BaSr2MgTe4 [P2/m] by DFT (PBEsol) → static εr 22.8